First-principles data

LaPdCd (P31m), neutral Cd-on-La antisite defect, 27-atom cell by r2SCAN+SOC -> DOS within ~0.4 eV of EF 0.648 states/eV per atom
FePdNi2B2 (Fmm2) by BEEF-vdW -> DOS within ~0.4 eV of EF 0.752 states/eV per atom, spin polarisation of the electronic states near the Fermi level -33.01 %, maximum atom-resolved spin moment 2.197 μB
CaCuO2 (P4/mmm), Mg incorporated on the Cu sublattice, 12.5% Mg by DFT (PBEsol) -> DOS within ~0.4 eV of EF 0.163 states/eV per atom
strontium triarsenide (C2/m) by DFT (r2SCAN) -> DOS within ~0.4 eV of EF 0.088 states/eV per atom
HfNiAl (P-62m), Fe incorporated on the Ni sublattice (6-fold site), 1 in 9 by DFT (PBEsol) -> DOS within ~0.4 eV of EF 0.561 states/eV per atom
Hf4Nb2TiC7 (Imm2), Ta incorporated on the Nb sublattice (site 1 of 2), 1 in 4 by DFT (r2SCAN) -> DOS within ~0.4 eV of EF 0.228 states/eV per atom
Mn2Pt9Pd (P4/mmm) by DFT (PBEsol) -> DOS within ~0.4 eV of EF 1.070 states/eV per atom, spin polarisation of the electronic states near the Fermi level 22.63 %, maximum atom-resolved spin moment 3.730 μB
Y3PtAl3Si2 (P-62m) by optB88-vdW -> DOS within ~0.4 eV of EF 0.382 states/eV per atom
Sr4Pb4SiGe3 (Pm) by DFT (PBEsol) -> DOS within ~0.4 eV of EF 0.543 states/eV per atom, energy of mixing ΔE_mix (reference states: SrPbSi and SrPbGe, both in space group Pnma) 0.008 meV atom⁻¹
Ni7Al3 (C2/m), neutral Al-on-Ni antisite defect (site 2 of 4), 30-atom cell by DFT (PBEsol) -> DOS within ~0.4 eV of EF 0.648 states/eV per atom
Sn5HgSe6 (C2/m), neutral Sn vacancy (site 3 of 3), 36-atom cell by DFT (LDA) -> DOS within ~0.4 eV of EF 0.336 states/eV per atom
Fe11Si5 (Pm-3m), Cu incorporated on the Si sublattice (site 2 of 3), 1 in 10 by DFT (PBEsol) -> DOS within ~0.4 eV of EF 0.872 states/eV per atom, spin polarisation of the electronic states near the Fermi level 30.57 %, total magnetization of the cell 23.57 μB, maximum atom-resolved spin moment 2.490 μB